First-principles data

| Formula | Symmetry | Theory | Phonon-limited resistivity at 300 K [μΩ cm] |
|---|---|---|---|
| CuMgRhZr | F-43m, #216 | r2SCAN meta-GGA | 31.1 |